Within PBEsol, Zr<sub>3</sub>Cu<sub>2</sub>NiGa<sub>3</sub> [P-62m] is found to have an elastic constant C33 of 202.8 GPa, an elastic constant C44 of 107.5 GPa, a Poisson's ratio (Hill average) of 0.271, a longitudinal speed of sound in a polycrystal of 5.603 km/s, a transverse speed of sound in a polycrystal of 3.140 km/s and an elastic Debye temperature of 416.2 K.
Within PET-OMat-S (machine-learned potential), ordered Co<sub>3</sub>Si<sub>0.5</sub>Ge<sub>0.5</sub> [Fm-3m] is found to have a volume of 11.0 Å³/atom.
TiTa<sub>2</sub>N [P4/nmm] was studied in r2SCAN, where its phonon-limited resistivity at 300 K equals 27.9 μΩ cm.
CaMgGa<sub>3</sub> [I-4m2] was studied in HSE06, where its lowest optical phonon at the zone centre (negative if imaginary) equals 92.93 cm⁻¹.
LaRuCoAs2 [I-4m2] was studied in BEEF-vdW, where its formation energy equals -0.70 eV/atom.
A15 V<sub>3</sub>Ir ((111) in-plane biaxial strain of +3.6%) was studied in PBEsol, where its computed band gap equals 0.00 eV. As measured, unstrained V3Ir (A15, Pm-3n) has a band gap of 0 eV (a metal, no gap).
HfZrTi<sub>2</sub>S<sub>8</sub> [P3m1] (uniaxial [11-20] strain of -1%) was studied in r2SCAN+D3(BJ), where its energy relative to the unstrained cell equals 0.942 meV/atom and its uniaxial stress, positive in tension equals -1.462 GPa.
AlGa<sub>4</sub>P<sub>4</sub>Sb [R3m] was studied in r2SCAN, where its volume equals 21.9 Å³/atom.
Within PET-OMat-S (machine-learned potential), LaCuAl3 [Fmm2] is found to have a volume of 19.8 Å³/atom.
Within PBEsol+SOC, SrAsH [P2<sub>1</sub>/m] is found to have a volume of 21.4 Å³/atom.
Y<sub>2</sub>Co<sub>2</sub>RhSi [C2/m] was studied in r2SCAN, where its lowest optical phonon at the zone centre (negative if imaginary) equals 91.55 cm⁻¹.
Within LDA, CsInH<sub>4</sub> [F-43m] (remark: without LO-TO splitting) is found to have a highest zone-center phonon frequency of 1633 cm-1.
Within PET-OMAD-S (machine-learned potential), Al6P2AsSb3 [P3m1] (+1.5% biaxial strain in the (11-20) plane) is found to have a lowest optical phonon at the zone centre (negative if imaginary) of 35.52 cm⁻¹.
Within vdW-DF2, BaSrAsI [R3m] ((11-20) in-plane biaxial strain of -1.6%) is found to have an energy relative to the unstrained cell of 3.498 meV/atom and a mean in-plane stress, positive in tension of -0.831 GPa.
In<sub>2</sub>AlN<sub>3</sub> [I-4m2] (+1.5% (001) biaxial strain, out-of-plane dimension fixed) was studied in M06-HF, where its computed smallest direct gap equals 7.620 eV.
Sc<sub>2</sub>CuSi<sub>2</sub> [P4/mbm] (in the Sc<sub>2</sub>AgSi<sub>2</sub> lattice) was studied in MS0, where its density of states within about 0.2 eV of the Fermi level equals 0.465 states/eV per atom.
Cs<sub>2</sub>PbZn<sub>2</sub>Te<sub>4</sub> [C2/m] was studied in PBEsol (remark: without LO-TO splitting), where its highest zone-center phonon frequency equals 193 cm-1.
BeZnI<sub>3</sub>Br [P1] was studied in SevenNet-l3i5+D3(BJ) (machine-learned potential), where its bulk modulus equals 10 GPa.
Within mTASK, InAl2As2Bi [P3m1] is found to have a mean electron effective mass of 0.08 m_e.
TiW3 [C2/m] was studied in PBEsol, where its lattice constant a equals 5.426 Å, its lattice constant b equals 8.950 Å, its lattice constant c equals 3.142 Å, its density equals 16.00 g/cm³, its mean distance to the nearest neighbour equals 2.701 Å and its mean distance from W to its 8 nearest neighbours equals 2.718 Å.
SnGe<sub>4</sub>C [P3m1] was studied in HSEsol (remark: without LO-TO splitting), where its highest zone-center phonon frequency equals 647 cm-1.
Si<sub>3</sub>C [R3m] (pressure: 2.5 GPa) was studied in r2SCAN (remark: doubtful: the k-mesh, or the interpolation on it, may be too coarse), where its resistivity times mean free path, ρλ (in the basal plane) equals 21.12 10⁻¹⁶ Ω m² and its resistivity times mean free path, ρλ (along c) equals 33.18 10⁻¹⁶ Ω m².
PbZnSSe [P6<sub>3</sub>mc] was studied in r2SCAN+rVV10, where its computed band gap equals 0.84 eV.
HfRh<sub>2</sub>Ni [P4/mmm] was studied in WC, where its computed band gap equals 0.00 eV.